compound  symmetry  system  theory  remark  result
CoCuAl₃  No. 107  -  r²SCAN  -  electronic density of states near the Fermi level (within about 0.2 eV) 0.541 states/eV per atom
IrNi2Cu2Al5  P4mm  -  GGA-PBEsol  without LO-TO splitting  ω_max(Γ) 410 cm^-1
BiTlSeTe  No. 187  -  PET-OMat-S (machine-learned potential)  without LO-TO splitting  ω_max(Γ) 147 cm^-1
HfZrZn₂Ga₄  No. 139  -  PET-OMat-S (machine-learned potential)  -  V/N 17 Å³ per atom
Hf₃V₄N₇  No. 12  -  GGA-PBEsol  -  electronic density of states near the Fermi level (within about 0.4 eV) 0.377 states/eV per atom; Voigt–Reuss–Hill shear modulus 151.3 GPa; Hill-averaged Young's modulus 381.9 GPa; Poisson's ratio from the Hill-averaged bulk and shear moduli 0.262; longitudinal wave velocity of the polycrystalline aggregate 6.863 km/s; polycrystalline transverse sound velocity 3.897 km/s
AlNbO4  P21212  -0.5% biaxial strain in the (100) plane  GGA-PBEsol  -  frequency of the lowest Γ-point optical mode (negative values denote imaginary frequencies) 133.2 cm^-1; direction-averaged optical dielectric constant 5.525; directionally averaged long-wavelength refractive index 2.350
Ag₇Al  No. 69  strained +4.5% in shear between [010] and [100]  DFT-LDA  -  electronic density of states near the Fermi level (within about 0.2 eV) 0.288 states/eV per atom
MgHg4S3Se2  R3m  -  HSE  doubtful: the gap is so narrow that the bands may be inverted  hole effective mass (harmonic mean over directions) 0.118 m_e
fergusonite LuTaO₄  No. 15  (001) biaxial strain, ε = +1%  HSEsol  -  theoretical electronic band gap 5.6 eV
Sr₂HfPtO₆  No. 12  -  GGA-PBEsol  doubtful  hole effective mass (harmonic mean over directions) 3.243 m_e
SrLaScO₄  No. 107  -  TPSS  -  formation energy per atom -3.3 eV atom⁻¹
KAlSe₂  No. 140  -  PBEsol+D3(BJ)  -  V/N 24 Å³ per atom
LaYNi4Ga2  P-6m2  +3.6% biaxial strain in the (0001) plane, other dimensions held  GGA-PBEsol  -  electronic density of states near the Fermi level (within about 0.2 eV) 0.647 states/eV per atom; strain-induced change in total energy 34.25 meV atom⁻¹; average in-plane stress (tensile positive) 8.452 GPa
Rh₃Co₄Ag  No. 8  -  r²SCAN  -  theoretical electronic band gap 0.0 eV
InMnGaF₆  No. 149  -  MS2  -  average electron effective mass 0.50 m_e
CaMgCo4  F-43m  -  GGA-PBEsol  -  density 5.990 g/cm3; mean nearest-neighbour (NN) spacing 2.582 Å; lattice parameter a 6.930 Å; mean distance between the cobalt site and the 6 closest atoms 2.450 Å